Simulation summary

A neutral vacancy on the Si sublattice (V_Si) (site 4 of 10) in C2GeSi13 (Cm) (supercell size: 32 atoms) was studied in GGA-PBEsol (remark: doubtful: a label or description may not fit the structure that was computed), where its density of states N(E) averaged over approximately E_F ± 0.4 eV equals 0.170 states/eV per atom.
Within HSE, an Ag-on-In substitution (Ag_In) in InIr2W (P4/mmm) (substituted fraction x = 1/8) is found to have a substitution energy E_sub of 0.26 eV.
Within r²SCAN, Ni17PtSi6 (C2) is found to have a density of states N(E) averaged over approximately E_F ± 0.4 eV of 0.755 states/eV per atom.
Se substituting for Te (site 1 of 3) in Sn5Te6 (C2/m) (1 in 18) was studied in PET-MAD-S 1.6 (machine-learned potential) (remark: doubtful: it includes the strain energy of another functional's geometry), where its substitution energy E_sub equals -0.19 eV.
Within DFT-LDA, the (010) surface of BiAs3Se6 (P21/m) (7.7 Å film) (remark: doubtful: it includes the strain energy of another functional's geometry) is found to have a surface energy γ of 0.41 J/m².
The (10-10) surface plane of Al3Ca3IrSi2 (P-62m) (11.8 Å thick layer) was studied in rMS-RPBEl (remark: doubtful: it includes the strain energy of another functional's geometry), where its surface energy γ equals 0.96 J/m².
A neutral vacancy on the W sublattice (V_W) in Ni4PdW (F-43m) (24-atom supercell, referenced to the pure elements) was studied in SevenNet-l3i5 (machine-learned potential), where its energy of formation equals 1.94 eV.
A neutral vacancy on the Cs sublattice (V_Cs) (next to 2 H) in Cs4HITe (I4mm) (supercell size: 35 atoms) was studied in r²SCAN, where its mean outward displacement of first-shell atoms from the defect site equals 0.081 Å and its largest displacement magnitude among host-lattice atoms equals 0.300 Å.
An Ag-on-Si substitution (Ag_Si) (site 2 of 3) in O2Si (C2/m) (substituted fraction x = 1/12) was studied in HLE16, where its net spin magnetization integrated over the cell equals 1 μ_B and its maximum site-projected spin moment equals 0.437 μ_B.
Co2Ni3Pt (Pm) was studied in HSE (remark: doubtful: it includes the strain energy of another functional's geometry), where its NiPt–NiCo mixing energy (P2/m endmembers as reference) equals -28.49 meV/atom.
An As-on-Si substitution (As_Si) (next to 3 Ge, 3 Mo, 2 Si and 2 Ta) in Ge4Mo3Si4Ta (Pm) (substituted fraction x = 1/8) was studied in GGA-PBEsol, where its substitution energy E_sub equals 0.09 eV.
Within vdW-DF, CsCl-type InRh is found to have a density of states N(E) averaged over approximately E_F ± 0.4 eV of 0.508 states/eV per atom.
The (100) surface plane of GaPd2Sc2 (Immm) (8.5 Å thick layer) was studied in SevenNet-0 (machine-learned potential), where its surface energy γ equals 1.11 J/m².
Within SevenNet-l3i5 (machine-learned potential), a neutral Nb interstitial in NbTe5 (Cmcm) (36-atom cell, Nb-rich) (remark: doubtful: it includes the strain energy of another functional's geometry) is found to have an energy of formation of 1.16 eV.
Pd substituting for Ag (next to 4 Ag, 5 Co and 3 Cu) in Co2Ag2Cu3 (Cm) (1 in 10) was studied in HSE, where its density of states N(E) averaged over approximately E_F ± 0.4 eV equals 0.253 states/eV per atom.
Within DFT-LDA, neutral C in an interstitial position (C_i) in trigonal BaSi2 (P-3m1) (supercell size: 27 atoms) is found to have a density of states N(E) averaged over approximately E_F ± 0.4 eV of 0.381 states/eV per atom.
GeS3Sc6Se2 (C2/m) was studied in r²SCAN, where its lattice parameter a equals 6.547 Å, its b lattice parameter equals 11.35 Å and its cell parameter along the c axis equals 6.552 Å.
A neutral Ru-on-Ge antisite in Zr4Ru7Ge6 (Im-3m) (34-atom cell) was studied in HSEsol, where its density of states N(E) averaged over approximately E_F ± 0.4 eV equals 0.223 states/eV per atom.
Within r²SCAN, a neutral vacancy on the Co sublattice (V_Co) in Co2Pt (I4/mmm) (supercell size: 27 atoms) is found to have a density of states N(E) averaged over approximately E_F ± 0.4 eV of 0.837 states/eV per atom, a spin polarization near the Fermi level of -61.82 %, a net spin magnetization integrated over the cell of 35.24 μ_B and a maximum site-projected spin moment of 2.043 μ_B.
Within r²SCAN, the (100) surface plane of Ag4Cu (Cmcm) (5.9 Å thick layer) is found to have a surface energy γ of 1.09 J/m².
Within GGA-PBEsol, the (10-10) surface plane of PtSc3Si2Zn3 (P-62m) (16.9 Å thick layer) is found to have a surface energy γ of 1.72 J/m².
Within MACE-MPA-0 (machine-learned potential), Mn7CrCo (Fmm2) is found to have an enthalpy of formation of 0.02 eV atom⁻¹.
In6Ti5 (C2/m) was studied in rev-vdW-DF2, where its density of states N(E) averaged over approximately E_F ± 0.4 eV equals 0.839 states/eV per atom.
P3SbSn2Zn2 (P1) was studied in r²SCAN, where its computed E_gap equals 0.66 eV.